Simulation summary

Sr₁₆Mn₇RuMo₈O₄₈ in P1̄, triclinic was studied in r2SCAN+U, where its shear modulus equals 65 GPa and its Young's modulus equals 169 GPa.